Relaxed structures from a DFT study of Nb on Zr's site next to interstitial H in ZrO2 (P21/c)

They can include metastable forms, forms that only their symmetry keeps from distorting, and reference structures, such as a clean host or a free molecule. Many lattices were held, and may come from another functional. Learned potentials proposed many of the starting structures, and made any amorphous part.

A supercell with the defect (1 H, 1 Nb, 96 O and 47 Zr atoms, charge +1, net moment 1 μB), relaxed in HSE06:
145
Lattice="-4.2917 -10.4497 -5.2508 4.2917 -10.4497 5.2508 -11.1685 5.2249 5.2802" pbc="T T T"
Zr -3.388 -10.206 -3.727
O -4.965 -9.042 -2.761
O -4.518 -11.774 -2.505
O -4.486 -6.57 -2.536
O -2.625 -14.793 -1.816
O -7.812 -9.581 -1.798
O -2.634 -9.554 -1.835
O -2.621 -4.332 -1.825
Zr -6.074 -10.653 -1.519
Zr -6.064 -5.455 -1.518
Zr -3.818 -13.275 -1.098
Zr -8.985 -8.066 -1.055
Zr -3.816 -8.056 -1.097
O -7.249 -12.172 -0.802
O -2.106 -12.166 -0.791
O -12.41 -6.941 -0.767
O -7.264 -6.947 -0.777
O -2.105 -6.94 -0.798
O -2.036 -17.44 -0.727
O -0.238 -19.591 -0.112
O -5.376 -14.412 -0.113
O -0.222 -14.397 -0.12
O -10.546 -9.185 -0.088
O -5.384 -9.183 -0.122
O -0.232 -9.177 -0.123
O -10.534 -3.961 -0.108
O -5.383 -3.969 -0.112
O -0.232 -3.939 -0.123
O -4.925 -11.721 0.13
O -10.083 -6.499 0.149
O -4.923 -6.498 0.117
O -3.044 -13.961 0.796
O -8.208 -8.73 0.824
O -3.051 -8.734 0.791
O -13.351 -3.506 0.81
O -8.208 -3.525 0.795
O -3.058 -3.488 0.816
Nb -1.203 -18 1.084
Zr -6.49 -12.836 1.111
Zr -1.335 -12.841 1.106
Zr -11.655 -7.611 1.133
Zr -6.495 -7.614 1.114
Zr -1.347 -7.614 1.089
Zr -11.642 -2.389 1.123
Zr -6.519 -2.417 1.109
Zr -1.339 -2.382 1.096
H -3.508 -18.231 1.432
Zr -4.236 -15.439 1.534
Zr 0.925 -15.432 1.525
Zr -4.243 -10.231 1.533
Zr 0.905 -10.233 1.534
Zr -4.247 -5.004 1.534
Zr 0.91 -4.994 1.525
Zr -9.402 -10.233 1.551
Zr -9.406 -5.008 1.551
Zr -4.32 0.125 1.586
O -2.526 -16.621 1.84
O -7.685 -11.343 1.843
O -2.53 -11.345 1.844
O -2.527 -6.111 1.837
O -2.531 -0.824 1.789
O -12.853 -6.116 1.861
O -7.69 -6.122 1.856
O -7.689 -0.908 1.862
O -5.803 -14.335 2.51
O -0.657 -14.332 2.508
O -10.972 -9.109 2.536
O -5.802 -9.105 2.516
O -0.654 -9.094 2.506
O -10.968 -3.882 2.528
O -5.81 -3.877 2.523
O -0.654 -3.873 2.506
O -5.83 1.337 2.522
O -5.344 -17.034 2.759
O -10.509 -11.791 2.764
O -5.356 -11.793 2.759
O -0.204 -11.789 2.764
O -10.518 -6.567 2.778
O -5.353 -6.565 2.757
O -0.198 -6.566 2.757
O -10.507 -1.344 2.775
O -5.354 -1.337 2.761
O -8.623 -14.782 3.432
O -3.472 -14.786 3.417
O -8.636 -9.554 3.445
O -3.466 -9.547 3.426
O -8.631 -4.318 3.439
O -3.485 -4.338 3.434
O -8.64 0.898 3.441
O 1.655 -9.551 3.495
Zr -6.919 -15.901 3.745
Zr -6.921 -10.667 3.742
Zr -1.772 -10.677 3.737
Zr -6.924 -5.444 3.745
Zr -1.778 -5.436 3.734
Zr -12.067 -10.657 3.752
Zr -12.084 -5.444 3.754
Zr -12.071 -0.218 3.753
Zr -6.948 -0.221 3.76
Zr 0.461 -8.027 4.104
Zr -9.813 -13.282 4.165
Zr -4.685 -13.286 4.158
Zr 0.477 -13.288 4.159
Zr -9.826 -8.052 4.177
Zr -4.675 -8.061 4.161
Zr -9.836 -2.836 4.181
Zr -4.676 -2.842 4.179
Zr -9.833 2.398 4.174
O -8.103 -12.17 4.471
O -2.973 -12.169 4.469
O 2.192 -12.174 4.454
O -8.119 -6.93 4.49
O -2.945 -6.949 4.471
O -8.132 -1.711 4.501
O -6.237 -9.177 5.147
O -1.009 -9.197 5.149
O -6.245 -3.958 5.156
O -10.882 -11.705 5.376
O -5.781 -11.722 5.392
O -0.655 -11.746 5.394
O -10.943 -6.485 5.412
O -5.777 -6.496 5.392
O -0.602 -6.513 5.389
O -10.947 -1.259 5.406
O -5.791 -1.275 5.389
O -10.945 3.98 5.397
O -9.061 -8.714 6.076
O -3.897 -8.75 6.05
O -9.076 -3.509 6.092
O -3.907 -3.511 6.055
O -9.068 1.716 6.073
O 1.19 -8.549 6.232
Zr -7.347 -7.605 6.379
Zr -2.214 -7.618 6.368
Zr -7.356 -2.394 6.383
Zr -5.109 -10.233 6.795
Zr -5.107 -5.005 6.797
O -8.54 -11.336 7.106
O -8.548 -6.103 7.128
O -3.391 -6.128 7.099
O -8.564 -0.911 7.139
O -6.671 -9.104 7.776
O -6.671 -3.884 7.786
O -6.215 -6.564 8.023
Zr -7.782 -5.44 9.014
